First-principles data

[PET-MAD, harmonic, on a structure that the potential relaxed and DFT didn't] CsCuCdSe2 [I-4m2], element: Cu: rms displacement of Cu along one axis at 298 K from a machine-learned potential = 0.241 Å